First-principles data

wz-Al0.75Sc0.25N with Ti and compensating vacancies on 12.5% and 4.17% of the cation lattice sites, respectively, zero stress, one Al28Sc12Ti6N48 special quasirandom structure (SQS), single-domain by r²SCAN (remark: not checked against measurements) → elastic constant C11 295 GPa, elastic constant C12 157 GPa, elastic constant C13 124 GPa, elastic constant C33 156 GPa, elastic constant C44 112 GPa
polar o-HfO2 with 6.25% of the cations replaced by Ti, film orientation (111), biaxial strain -1%, alloy model: one Hf30Ti2O64 SQS, domain state: single, tensor axes: 1 = long axis, 3 = P direction from the fluorite reference by r²SCAN (remark: not checked against measurements) → elastic constant C11 392 GPa, elastic constant C22 417 GPa, elastic constant C33 408 GPa, elastic constant C23 133 GPa, elastic constant C13 111 GPa, elastic constant C12 150 GPa
polar orthorhombic (Pca21) Hf0.5Zr0.5O2 with Mg on 6.25% of the cation sites and compensating vacancies on 3.12% of the O sites, stress-free, one quasi-random Hf15Zr15Mg2O62 cell, single domain, axis 1 the long one and 3 along the polarization as counted from fluorite by r²SCAN+rVV10 (remark: not checked against measurements) → elastic constant C11 354 GPa, elastic constant C22 385 GPa, elastic constant C33 395 GPa, elastic constant C23 132 GPa, elastic constant C13 109 GPa, elastic constant C12 142 GPa
polar orthorhombic (Pca21) HfO2 with Ce on 9.38% of the cation sites, stress-free, one quasi-random Hf29Ce3O64 cell, single domain, axis 1 the long one and 3 along the polarization as counted from fluorite by r²SCAN (remark: not checked against measurements) → elastic constant C11 360 GPa, elastic constant C22 401 GPa, elastic constant C33 395 GPa, elastic constant C23 137 GPa, elastic constant C13 112 GPa, elastic constant C12 143 GPa
La-doped polar orthorhombic ZrO2 (Pca2₁) with La on 6.25% of cation sites and charge-compensating vacancies on 1.56% of O sites, film orientation (001), biaxial strain +3%, alloy model: one Zr30La2O63 SQS, domain state: single, tensor axes: 1 = long axis, 3 = P direction from the fluorite reference by PBEsol (remark: not checked against measurements) → elastic constant C11 114 GPa, elastic constant C22 291 GPa, elastic constant C33 292 GPa, elastic constant C23 89 GPa, elastic constant C13 37 GPa, elastic constant C12 15 GPa
polar o-Hf0.5Zr0.5O2 with 6.25% of the cations replaced by Ge, 0 GPa, Hf15Zr15Ge2O64 quasirandom supercell, single configuration, single domain, 1-axis on the long axis, 3-axis on the polarization vector as defined from cubic fluorite by r²SCAN (remark: not checked against measurements) → elastic constant C11 277 GPa, elastic constant C22 382 GPa, elastic constant C33 386 GPa, elastic constant C23 131 GPa, elastic constant C13 79 GPa, elastic constant C12 109 GPa
wurtzite AlN with 25% Mg and 8.33% W on the cation sublattice, zero stress, one Al32Mg12W4N48 special quasirandom structure (SQS), single-domain by LDA (remark: not checked against measurements; the gap is narrow, which makes responses unsure) → elastic constant C11 295 GPa, elastic constant C12 126 GPa, elastic constant C13 110 GPa, elastic constant C33 232 GPa, elastic constant C44 88 GPa
wurtzite GaN with 8.33% Mg and 8.33% Si on the cation sublattice, (0001) thin film under 0% biaxial strain, one quasirandom Ga40Mg4Si4N48 supercell, monodomain state by r²SCAN+rVV10 (remark: not checked against measurements) → elastic constant C11 353 GPa, elastic constant C12 133 GPa, elastic constant C13 98 GPa, elastic constant C33 381 GPa, elastic constant C44 95 GPa
wurtzite Al0.83Sc0.17N with Lu on 4.17% of the cation sites, stress-free, one quasi-random Al38Sc8Lu2N48 cell, single domain by r²SCAN (remark: not checked against measurements) → elastic constant C11 335 GPa, elastic constant C12 141 GPa, elastic constant C13 124 GPa, elastic constant C33 275 GPa, elastic constant C44 104 GPa
wurtzite Al0.75Sc0.25N with 4.17% Ca and 4.17% Hf on the cation sublattice, zero stress, one Al32Sc12Hf2Ca2N48 special quasirandom structure (SQS), single-domain by r²SCAN+rVV10 (remark: not checked against measurements) → elastic constant C11 300 GPa, elastic constant C12 149 GPa, elastic constant C13 129 GPa, elastic constant C33 228 GPa, elastic constant C44 97 GPa
polar orthorhombic HfO2 (space group Pca2_1) with 6.25% of the cations replaced by Al and 6.25% by V, 0 GPa, Hf28Al2V2O64 quasirandom supercell, single configuration, single domain, 1-axis on the long axis, 3-axis on the polarization vector as defined from cubic fluorite by HSE06 (remark: not checked against measurements; the polar phase is strongly distorted) → elastic constant C11 154 GPa, elastic constant C22 360 GPa, elastic constant C33 341 GPa, elastic constant C23 115 GPa, elastic constant C13 17 GPa, elastic constant C12 83 GPa
polar o-Hf0.5Zr0.5O2 co-doped with cation-site Ta (6.25%) and anion-site N (3.12%), 0 GPa, Hf15Zr15Ta2O62N2 quasirandom supercell, single configuration, single domain, 1-axis on the long axis, 3-axis on the polarization vector as defined from cubic fluorite by r²SCAN (remark: not checked against measurements) → elastic constant C11 365 GPa, elastic constant C22 407 GPa, elastic constant C33 403 GPa, elastic constant C23 133 GPa, elastic constant C13 105 GPa, elastic constant C12 138 GPa
polar orthorhombic HfO2 (space group Pca2_1) with 6.25% of the cations replaced by La and 6.25% by Ta, 0 GPa, Hf28La2Ta2O64 quasirandom supercell, single configuration, single domain, 1-axis on the long axis, 3-axis on the polarization vector as defined from cubic fluorite by PBEsol (remark: not checked against measurements) → elastic constant C11 357 GPa, elastic constant C22 384 GPa, elastic constant C33 366 GPa, elastic constant C23 132 GPa, elastic constant C13 113 GPa, elastic constant C12 146 GPa
wurtzite GaN with Ca on 8.33% of the cation sites and Sn on 8.33% of the cation sites, stress-free, one quasi-random Ga40Ca4Sn4N48 cell, single domain by LDA (remark: not checked against measurements) → elastic constant C11 308 GPa, elastic constant C12 129 GPa, elastic constant C13 106 GPa, elastic constant C33 321 GPa, elastic constant C44 79 GPa
wurtzite GaN with 16.7% Ca and 8.33% Nb on the cation sublattice, zero stress, one Ga36Ca8Nb4N48 special quasirandom structure (SQS), single-domain by r²SCAN (remark: not checked against measurements) → elastic constant C11 259 GPa, elastic constant C12 119 GPa, elastic constant C13 103 GPa, elastic constant C33 249 GPa, elastic constant C44 67 GPa
Sc-substituted wurtzite AlN (27.1% cation-site substitution), (0001) thin film under -1% biaxial strain, one quasirandom Al35Sc13N48 supercell, monodomain state by r²SCAN+rVV10 (remark: not checked against measurements) → elastic constant C11 338 GPa, elastic constant C12 157 GPa, elastic constant C13 133 GPa, elastic constant C33 269 GPa, elastic constant C44 97 GPa
wurtzite Al0.75Sc0.25N with substitutional Zn (4.17% of cations) and substitutional O (4.17% of anions), zero stress, one Al34Sc12Zn2N46O2 special quasirandom structure (SQS), single-domain by HSE06 (remark: not checked against measurements) → elastic constant C11 322 GPa, elastic constant C12 143 GPa, elastic constant C13 128 GPa, elastic constant C33 245 GPa, elastic constant C44 103 GPa
polar orthorhombic (Pca21) HfO2 with Ca on 6.25% of the cation sites and compensating vacancies on 3.12% of the O sites, stress-free, one quasi-random Hf30Ca2O62 cell, single domain, axis 1 the long one and 3 along the polarization as counted from fluorite by PBEsol (remark: not checked against measurements) → elastic constant C11 355 GPa, elastic constant C22 363 GPa, elastic constant C33 368 GPa, elastic constant C23 125 GPa, elastic constant C13 116 GPa, elastic constant C12 143 GPa
HfO2 in the polar orthorhombic Pca2_1 phase, (011)-oriented film, ε = 0% (biaxial), monodomain, x1 along the long cell axis, x3 along P referenced to fluorite by LDA (remark: not checked against measurements) → elastic constant C11 434 GPa, elastic constant C22 420 GPa, elastic constant C33 404 GPa, elastic constant C23 141 GPa, elastic constant C13 136 GPa, elastic constant C12 174 GPa
polar orthorhombic ZrO2 (space group Pca2_1) with 3.12% of the cations replaced by Ge and 3.12% by Ti, 0 GPa, Zr30GeTiO64 quasirandom supercell, single configuration, single domain, 1-axis on the long axis, 3-axis on the polarization vector as defined from cubic fluorite by HSE06 (remark: not checked against measurements) → elastic constant C11 274 GPa, elastic constant C22 382 GPa, elastic constant C33 388 GPa, elastic constant C23 127 GPa, elastic constant C13 77 GPa, elastic constant C12 102 GPa
AlN in the B4 (wurtzite) structure, film orientation (0001), biaxial strain -3%, domain state: single by PBEsol (remark: not checked against measurements) → elastic constant C11 433 GPa, elastic constant C12 181 GPa, elastic constant C13 112 GPa, elastic constant C33 441 GPa, elastic constant C44 98 GPa
polar o-ZrO2 co-doped with cation-site La (3.12%) and anion-site F (1.56%), 0 GPa, Zr31LaO63F quasirandom supercell, single configuration, single domain, 1-axis on the long axis, 3-axis on the polarization vector as defined from cubic fluorite by r²SCAN (remark: not checked against measurements) → elastic constant C11 335 GPa, elastic constant C22 377 GPa, elastic constant C33 367 GPa, elastic constant C23 126 GPa, elastic constant C13 99 GPa, elastic constant C12 131 GPa
Cd-substituted wurtzite ZnS (25% cation-site substitution), zero stress, one Zn36Cd12S48 special quasirandom structure (SQS), single-domain by LDA (remark: not checked against measurements) → elastic constant C11 123 GPa, elastic constant C12 63 GPa, elastic constant C13 52 GPa, elastic constant C33 144 GPa, elastic constant C44 26 GPa
wurtzite AlN:Ca (6.25% of cation sites) with compensating N vacancies (2.08% of N sites), zero stress, one Al45Ca3N47 special quasirandom structure (SQS), single-domain by LDA (remark: not checked against measurements) → elastic constant C11 334 GPa, elastic constant C12 128 GPa, elastic constant C13 99 GPa, elastic constant C33 285 GPa, elastic constant C44 99 GPa
Y-doped polar orthorhombic HfO2 (Pca2₁) with Y on 18.8% of cation sites and charge-compensating vacancies on 4.69% of O sites, 0 GPa, Hf26Y6O61 quasirandom supercell, single configuration, single domain, 1-axis on the long axis, 3-axis on the polarization vector as defined from cubic fluorite by r²SCAN (remark: not checked against measurements; the polar phase is strongly distorted) → elastic constant C11 342 GPa, elastic constant C22 400 GPa, elastic constant C33 399 GPa, elastic constant C23 132 GPa, elastic constant C13 110 GPa, elastic constant C12 123 GPa
wurtzite BeO with Zn on 4.17% of the cation sites, stress-free, one quasi-random Be46Zn2O48 cell, single domain by r²SCAN+rVV10 (remark: not checked against measurements) → elastic constant C11 441 GPa, elastic constant C12 130 GPa, elastic constant C13 95 GPa, elastic constant C33 480 GPa, elastic constant C44 138 GPa
wurtzite GaN with 8.33% Li and 16.7% Hf on the cation sublattice, zero stress, one Ga36Hf8Li4N48 special quasirandom structure (SQS), single-domain by r²SCAN+rVV10 (remark: not checked against measurements) → elastic constant C11 286 GPa, elastic constant C12 126 GPa, elastic constant C13 106 GPa, elastic constant C33 257 GPa, elastic constant C44 78 GPa
Mn-substituted wurtzite ZnO (8.33% cation-site substitution), zero stress, one Zn44Mn4O48 special quasirandom structure (SQS), single-domain by HSE06 (remark: not checked against measurements) → elastic constant C11 207 GPa, elastic constant C12 120 GPa, elastic constant C13 105 GPa, elastic constant C33 212 GPa, elastic constant C44 41 GPa
Ca-substituted wurtzite Zn0.67Mg0.33O (8.33% cation-site substitution), zero stress, one Zn28Mg16Ca4O48 special quasirandom structure (SQS), single-domain by PBEsol (remark: not checked against measurements) → elastic constant C11 185 GPa, elastic constant C12 111 GPa, elastic constant C13 99 GPa, elastic constant C33 159 GPa, elastic constant C44 39 GPa
Ca-doped polar orthorhombic HfO2 (Pca2₁) with Ca on 3.12% of cation sites and charge-compensating vacancies on 1.56% of O sites, film orientation (111), biaxial strain 0%, alloy model: one Hf31CaO63 SQS, domain state: single, tensor axes: 1 = long axis, 3 = P direction from the fluorite reference by LDA (remark: not checked against measurements) → elastic constant C11 412 GPa, elastic constant C22 402 GPa, elastic constant C33 394 GPa, elastic constant C23 137 GPa, elastic constant C13 135 GPa, elastic constant C12 167 GPa
B4-type AlN with 25% of its cation sites occupied by La, columnar dopant ordering along the c axis, no external stress, supercell composition Al36La12N48, one polar domain by LDA (remark: not checked against measurements) → elastic constant C11 244 GPa, elastic constant C12 128 GPa, elastic constant C13 82 GPa, elastic constant C33 313 GPa, elastic constant C44 69 GPa
La-doped polar orthorhombic Hf0.5Zr0.5O2 (Pca2₁) with La on 6.25% of cation sites and charge-compensating vacancies on 1.56% of O sites, film orientation (001), biaxial strain +3%, alloy model: one Hf15Zr15La2O63 SQS, domain state: single, tensor axes: 1 = long axis, 3 = P direction from the fluorite reference by r²SCAN+rVV10 (remark: not checked against measurements) → elastic constant C11 85 GPa, elastic constant C22 303 GPa, elastic constant C33 306 GPa, elastic constant C23 85 GPa, elastic constant C13 23 GPa, elastic constant C12 0.0 GPa